Relaxed structures from a DFT study of these cases:
- S on N's site with added H near the interface of Si3N4 on the polar faces of GaN
- S on N's site near the interface of Si3N4 on the polar faces of GaN

They can include metastable forms and reference structures, such as a clean host or a free molecule. Learned potentials proposed many of the starting structures, and made any amorphous part.

A periodic cell (Ga75H22N145SSi50), relaxed in HSE06:
293
Lattice="11.4786 0 0 -0.4415 11.4701 0 -0.2932 -0.2245 23.9293" pbc="T T T"
H 7.174 10.307 0.004
N 10.164 1.238 0.428
N 0.034 6.625 0.521
N 9.183 4.401 0.67
N 1.693 0.438 0.82
N 6.995 1.967 0.81
N 3.841 2.712 0.836
N 0.769 3.558 0.823
N 6.132 4.977 0.758
N 3.068 5.765 0.847
N 2.179 8.856 0.793
N 10.537 9.638 0.755
N 4.307 11.097 0.769
N 8.304 7.353 0.911
N 5.27 8.068 0.876
N 7.403 10.403 0.981
Ga 8.739 2.5 1.248
Ga 1.798 7.027 1.326
Ga 10.136 7.839 1.318
Ga 0.851 10.184 1.345
Ga 9.217 10.977 1.272
Ga 0.41 1.673 1.354
Ga 5.691 3.172 1.409
Ga 10.952 4.86 1.39
Ga 7.846 5.557 1.444
Ga 4.753 6.258 1.414
Ga 6.529 0.275 1.452
Ga 3.372 0.9 1.454
Ga 2.587 4.085 1.464
Ga 6.998 8.616 1.541
Ga 3.93 9.337 1.462
N 9.201 10.961 3.243
N 0.362 1.726 3.332
N 8.796 2.509 3.266
N 10.967 4.802 3.301
N 1.711 7.089 3.301
N 10.111 7.841 3.28
N 0.828 10.12 3.309
N 6.536 0.201 3.401
N 3.47 0.944 3.405
N 5.65 3.259 3.37
N 2.571 4.006 3.406
N 7.872 5.542 3.363
N 4.814 6.317 3.383
N 7.006 8.619 3.443
N 3.938 9.371 3.371
Ga -0.026 6.57 3.93
Ga 10.527 9.681 3.88
Ga 1.682 0.425 4.004
Ga 10.091 1.239 3.979
Ga 7.013 1.999 3.956
Ga 3.895 2.731 4.029
Ga 0.808 3.493 3.99
Ga 9.213 4.27 3.971
Ga 6.098 5.029 4.017
Ga 3.019 5.814 3.995
Ga 8.343 7.331 3.975
Ga 5.234 8.087 4.047
Ga 2.148 8.865 3.967
Ga 7.46 10.431 3.996
Ga 4.347 11.157 4.049
N 10.476 9.721 5.804
N 7.008 1.993 5.932
N 9.208 4.277 5.93
N -0.051 6.496 5.852
N 8.352 7.341 5.917
N 2.234 8.893 5.874
N 1.679 0.397 5.978
N 10.088 1.239 5.951
N 3.892 2.739 5.98
N 0.816 3.48 5.951
N 6.111 5.034 5.961
N 2.999 5.827 5.961
N 5.255 8.092 5.985
N 7.449 10.418 5.959
N 4.358 11.175 5.996
Ga 10.194 7.897 6.311
Ga 7.884 5.563 6.547
Ga 6.562 0.216 6.597
Ga 3.429 0.948 6.613
Ga 0.394 1.695 6.617
Ga 8.76 2.502 6.579
Ga 5.665 3.242 6.581
Ga 2.574 4.038 6.593
Ga 10.985 4.761 6.56
Ga 4.769 6.305 6.59
Ga 1.653 7.175 6.604
Ga 7.025 8.62 6.564
Ga 3.925 9.38 6.586
Ga 0.788 10.006 6.644
Ga 9.211 10.927 6.587
H 0.394 8.402 7.256
N 8.75 2.526 8.541
N 5.663 3.22 8.54
N 11.009 4.747 8.536
N 7.841 5.528 8.5
N 6.931 8.647 8.526
N 3.861 9.369 8.543
N 6.554 0.194 8.569
N 3.47 0.979 8.579
N 0.393 1.724 8.607
N 2.588 4.01 8.567
N 4.814 6.285 8.551
N 1.803 7.054 8.579
S 10.053 7.924 8.582
N 9.207 10.964 8.576
N 0.854 10.235 8.671
Ga 9.207 4.316 9.14
Ga 5.172 8.098 9.143
Ga 10.074 1.282 9.198
Ga 6.993 1.978 9.189
Ga 3.907 2.746 9.217
Ga 0.852 3.484 9.245
Ga 6.105 4.978 9.162
Ga 3.07 5.772 9.218
Ga 0.137 6.431 9.218
Ga 8.043 7.273 9.233
Ga 2.111 8.867 9.239
Ga 7.447 10.403 9.201
Ga 4.32 11.14 9.175
Ga 1.754 0.497 9.316
Ga 10.618 9.97 9.438
N 10.061 1.251 11.147
N 9.198 4.35 11.069
N 6.139 4.976 11.12
N -0.044 6.614 11.105
N 8.296 7.364 11.107
N 5.236 8.049 11.088
N 4.279 11.09 11.121
N 6.994 1.963 11.162
N 3.9 2.756 11.18
N 3.017 5.794 11.169
N 2.138 8.833 11.207
N 7.435 10.395 11.177
N 1.731 0.447 11.312
N 0.831 3.527 11.251
N 10.553 9.782 11.403
Ga 6.475 0.159 11.72
Ga 8.769 2.571 11.71
Ga 10.959 4.848 11.696
Ga 4.803 6.25 11.725
Ga 10.084 7.898 11.731
Ga 5.666 3.213 11.79
Ga 7.856 5.6 11.77
Ga 6.971 8.605 11.751
Ga 3.925 9.282 11.766
Ga 3.509 0.971 11.88
Ga 0.35 1.718 11.873
Ga 2.61 4.048 11.937
Ga 1.695 7.049 11.852
Ga 9.106 11.031 11.93
Ga 0.952 10.119 12.06
H 0.173 1.527 13.413
H 3.815 1.134 13.47
N 6.111 0 13.555
N 8.937 2.952 13.565
N 10.791 5.189 13.618
N 5.021 6.089 13.618
N 9.989 7.802 13.629
N 6.975 8.276 13.627
N 8.076 5.764 13.674
N 2.949 4.273 13.813
N 1.397 7.129 13.765
N 4.057 8.667 13.762
N 5.577 3.127 13.879
N 9.025 -0.001 13.958
H -0.023 4.527 14.048
N 1.579 9.813 13.985
H 6.545 3.376 14.106
Si 9.15 4.566 14.112
H 4.265 9.6 14.148
Si 8.396 7.41 14.168
Si 5.49 7.596 14.219
Si -0.224 6.831 14.278
Si 4.553 4.637 14.371
H 0.455 2.649 14.479
Si 2.385 8.331 14.506
H 9.323 10.978 14.511
Si 5.585 1.326 14.579
Si 6.954 11.181 14.636
Si 8.83 1.721 14.732
N 0.558 3.391 15.173
N 7.249 1.372 15.291
Si 2.179 3.906 15.285
Si 0.902 10.595 15.274
N 1.525 0.802 15.514
N 10.678 10.642 15.687
N 9.204 4.309 15.773
N 4.655 0.455 15.908
N 10.103 1.831 15.916
N 3.371 2.736 15.853
N 5.693 7.64 15.925
N 8.471 7.859 15.868
N 6.585 10.171 15.936
N -0.394 6.783 16.024
N 4.702 4.826 16.099
Si 10.62 3.451 16.191
N 2.805 8.037 16.191
Si -0.095 0.8 16.289
Si 3.024 1.174 16.287
H 9.047 5.096 16.388
N 1.95 5.252 16.411
Si 7.037 8.585 16.447
Si 9.806 7.58 16.91
Si 4.378 7.926 16.92
N 1.291 10.027 16.909
Si 5.272 10.864 16.928
Si 4.534 3.335 16.991
H 6.409 2.041 17.064
Si 3.445 5.39 17.213
Si 0.493 5.748 17.163
Si -0.362 10.196 17.31
N 4.247 9.575 17.535
N 11.075 4.211 17.624
Si 2.513 9.162 17.612
N 5.686 2.345 17.719
H 6.816 6.047 17.845
N 2.588 1.353 17.928
N 10.305 8.911 17.945
N -0.141 0.313 18.008
N 9.403 6.427 18.097
N 4.065 6.693 18.112
N 6.847 0.118 18.177
N 3.499 3.998 18.207
N 7.087 8.766 18.158
H 2.047 0.611 18.344
N 0.606 6.746 18.59
H 8.732 2.146 18.704
Si 7.932 5.989 18.803
Si 2.677 2.724 18.942
Si 7.37 10.36 18.881
N 9.655 2.208 19.122
Si 10.065 3.889 19.059
Si 5.901 1.274 19.155
N 8.36 4.424 19.343
N 2.113 8.842 19.34
Si 10.368 0.684 19.425
Si 10.572 6.512 19.382
N 8.98 10.672 19.499
Si 10.11 9.297 19.645
Si 6.505 8.123 19.723
Si 4.28 6.272 19.831
Si 1.606 7.261 19.94
N 4.981 -0.074 19.951
N 1.307 3.027 19.965
N 3.828 2.284 20.112
N 10.937 4.977 20.079
N 5.43 4.898 20.176
N 2.568 5.856 20.271
N 7.499 6.856 20.25
N 9.898 7.772 20.32
N 4.899 7.922 20.274
N 6.643 9.751 20.317
N 6.403 2.476 20.362
Si 7.112 4.043 20.438
N 2.144 0.316 20.5
Si 1.133 4.654 20.612
N -0.023 9.888 20.591
Si 1.723 10.06 20.579
Si 3.777 0.726 20.798
Si 4.9 3.358 20.757
Si 4.787 9.739 20.801
N 10.997 0.932 21.135
Si 1.137 1.597 21.05
H -0.378 10.703 21.105
N 0.698 7.357 21.544
Si 8.694 7.369 21.469
H 0.155 8.218 21.497
N 3.146 9.887 21.668
Si 7.269 10.093 21.913
N 8.375 0.28 22.143
N 7.364 4.298 22.171
N 0.778 4.825 22.317
N 8.204 8.741 22.316
N 4.518 3.628 22.41
N 9.545 6.021 22.352
N 5.535 10.15 22.396
H 7.573 0.821 22.482
N 4.079 0.939 22.468
Si 9.812 1.259 22.5
N 1.684 2.301 22.529
N 10.127 3.033 22.511
H 5.492 6.11 22.558
Si -0.167 6.226 22.635
Si 8.971 4.391 22.828
Si 5.786 4.714 22.939
Si 3.429 2.402 23.045
Si 0.386 3.347 23.034
Si 4.059 10.833 22.954
H 1.951 8.632 23.704
H 10.166 9.391 23.667
H 7.951 7.282 23.832
H 5.019 7.88 23.787
